Calculated properties

Zn₃As₂ (zinc arsenide) [P4₂/nmc, no. 137], keeping the Zn₃P₂ lattice by r²SCAN => ⟨dNN⟩ 2.383 Å, average distance from the As site to its first coordination shell 2.430 Å
Hf₂Li [I4/mmm, no. 139], keeping the Hf₂Ag lattice by GGA-PBEsol => ⟨dNN⟩ 2.979 Å, average Li-site bond length (12 nearest neighbors) 3.053 Å
Sc₃B₅N₈ [P3m1, no. 156], keeping the Al₃B₅N₈ lattice by r²SCAN+D3(BJ) => ⟨dNN⟩ 1.739 Å, average distance from the Sc site to its first coordination shell 2.091 Å
HfZrGe₂O₈ [C222, no. 21], keeping the HfZrMo₂O₈ lattice by GGA-PBE => ⟨dNN⟩ 2.003 Å, average Ge-site bond length (6 nearest neighbors) 2.004 Å
anatase-type zirconia, under biaxial strain of +3% in the (001) plane, other dimensions fixed by GGA-PBEsol => ⟨dNN⟩ 2.123 Å, min. O–1NN distance 2.123 Å, longest O–neighbour distance in the first coordination sphere 2.152 Å
HfWO5 [I4mm], on the lattice of TiWO5 by GGA-PBE => ⟨dNN⟩ 1.827 Å, average Hf-site bond length (5 nearest neighbors) 1.945 Å
Li₂TaNbO₆ [R3, no. 146], uniaxial strain ∥ [11̄00]: +2.4%, transverse dimensions constant by GGA-PBEsol => ⟨dNN⟩ 1.936 Å, min. Li–1NN distance 2.056 Å, longest Li–neighbour distance in the first coordination sphere 2.323 Å
WMoSSe₃ [Cm, no. 8], shear strain of +5.4% between the [010] and [100] directions by PBE+D3(BJ) => ⟨dNN⟩ 2.463 Å, min. Se–1NN distance 2.519 Å, longest Se–neighbour distance in the first coordination sphere 2.539 Å
LaNi₂Ge₂ [I4/mmm, no. 139], uniaxial strain ∥ [001]: +1%, transverse dimensions constant by GGA-PBEsol => ⟨dNN⟩ 2.539 Å, min. Ni–1NN distance 2.367 Å, longest Ni–neighbour distance in the first coordination sphere 2.367 Å
PdTe₂ (palladium ditelluride), sheet, +2% in-plane biaxial strain by r²SCAN => ⟨dNN⟩ 2.624 Å, distance between the outermost atomic planes 1.574 Å, min. Te–1NN distance 2.624 Å, longest Te–neighbour distance in the first coordination sphere 2.797 Å
CaGe₂O₅ [P1̄, no. 2], uniaxial strain ∥ [010]: +3%, transverse dimensions constant by GGA-PBE => ⟨dNN⟩ 1.873 Å, min. O–1NN distance 1.786 Å, longest O–neighbour distance in the first coordination sphere 2.007 Å
BaCaZr₂O₆ [P4/mmm, no. 123], keeping the BaSrZr₂O₆ lattice by GGA-PBEsol => ⟨dNN⟩ 2.251 Å, average Ca-site bond length (12 nearest neighbors) 2.927 Å